With PET-OMAD-S (machine-learned potential), we obtain for AlAs3BIn (Cm) an average volume per atom of 20.9 Å³ per atom.